compound & symmetry & theory & remark & photon energy hν at the 1 per micron onset of direct absorption [eV] & calculated onset energy in excess of the band gap E$_{g}$ [eV] & photon energy hν at the 10 per micron onset of direct absorption [eV] & 589 nm absorption coefficient due to k-conserving transitions [per μm] & ideal solar conversion efficiency of a 0.5 micron thick PV cell without phonon-assisted absorption [%] \\
\hline
Pb$_{3}$SrBr$_{8}$ & R-3m & r2SCAN shifted to the HSE06 gap + spin-orbit coupling & - & 3.30 & 0.20 & 3.63 & 0.00 & 2.1 \\
C$_{8}$H$_{22}$N$_{2}$O$_{7}$ & P2$_{1}$ & r2SCAN+rVV10 shifted to the HSE06 gap & - & 6.50 & 0.01 & 6.56 & 0.00 & 0.0 \\
CuPbF$_{4}$ & I4/mcm & r2SCAN shifted to the HSE06 gap & - & 4.26 & 0.11 & 4.41 & 0.00 & 0.0 \\
Li2HgGeF8 & C2/m & r2SCAN shifted to the HSE06 gap & - & 5.75 & 0.81 & 7.05 & 0.00 & 0.0 \\
LaLiOSe & P4/nmm & r2SCAN shifted to the HSE06 gap & - & 4.05 & 0.35 & 4.56 & 0.00 & 0.0 \\
CuYF$_{6}$ & R-3 & r2SCAN shifted to the HSE06 gap & - & 4.35 & 0.01 & 4.41 & 0.00 & 0.0 \\
InTl$_{2}$Cl$_{3}$ & Cmcm & r2SCAN+rVV10 shifted to the HSE06 gap & - & 2.97 & 0.01 & 3.17 & 0.00 & 4.9 \\
ordered Ba$_{0.5}$Sr$_{0.5}$Y$_{2}$O$_{4}$ & Pmc2$_{1}$ & r2SCAN shifted to the HSE06 gap & - & 5.59 & 0.61 & 6.48 & 0.00 & 0.0 \\
Rb2TlCl3 & Immm & r2SCAN+rVV10 shifted to the HSE06 gap & - & 4.99 & 0.08 & 5.02 & 0.00 & 0.0 \\
SnDyF$_{7}$ & P2$_{1}$ & r2SCAN shifted to the HSE06 gap & 4f levels left out & 7.74 & 0.30 & 8.38 & 0.00 & 0.0 \\
NaTlNpF6 & P-31c & r2SCAN shifted to the HSE06 gap & - & 6.26 & 2.10 & 8.09 & 0.00 & 0.0 \\
VNiMg$_{14}$O$_{16}$ & Pmmm & r2SCAN+U shifted to the HSE06 gap & - & 2.88 & 0.08 & 5.60 & 0.00 & 1.1 \\